Calculated properties

Formula; Space group; Functional; Result
triclinic AuCdO2; P-1, No. 2; r2SCAN + spin-orbit coupling; "valence-band spin splitting 0.00 meV; spin-splitting coefficient αVB 0.00 eV Å; magnitude of the conduction-band spin splitting 0.00 meV; conduction-band spin-splitting coefficient α 0.00 eV Å"
triclinic Hf3Y4O12; P-1, No. 2; r2SCAN + spin-orbit coupling; "valence-band spin splitting 0.00 meV; spin-splitting coefficient αVB 0.00 eV Å; magnitude of the conduction-band spin splitting 0.00 meV; conduction-band spin-splitting coefficient α 0.00 eV Å"
rhombohedral ordered Hg0.5Cd0.5Br; R-3m, No. 166; r2SCAN + spin-orbit coupling; "valence-band spin splitting 0.00 meV; spin-splitting coefficient αVB 0.00 eV Å; magnitude of the conduction-band spin splitting 0.00 meV; conduction-band spin-splitting coefficient α 0.00 eV Å"
KTlGeF6; P312; r2SCAN + spin-orbit coupling; "valence-band spin splitting 3 meV; magnitude of the conduction-band spin splitting 7 meV; conduction-band spin-splitting coefficient α 0.16 eV Å"